Computed values

PBEsol on HSE06 geometries run on 4H-carborundum (P6₃mc, hexagonal), O_{C}–C_{Si} pair, 4H polytype, charge +1, spin 1/2, on the hexagonal site of C and the quasi-cubic site of Si, about Cs symmetry, nucleus: Si with 4 C at 1.88 to 1.93 Å, 3.04 Å from the atom with the most spin, mean of 2 alike (remark: the isotropic part lacks core polarization) finished: ²⁹Si isotropic hf coupling (Axx + Ayy + Azz)/3 = -26.8 MHz, anisotropic ²⁹Si hyperfine constant b (A∥ = a + 2b) = -2.01 MHz
r2SCAN on HSE06 geometries run on elemental silicon-I, S_{Si}–As_{Si} pair, charge 0, spin 1/2, about Cs symmetry, nucleus: Si with 4 Si at 2.36 to 2.37 Å, 5.87 Å from the atom with the most spin, mean of 2 alike (remark: the cell is far too small for this state; the isotropic part lacks core polarization) finished: ²⁹Si isotropic hf coupling (Axx + Ayy + Azz)/3 = -20.3 MHz, anisotropic ²⁹Si hyperfine constant b (A∥ = a + 2b) = -0.60 MHz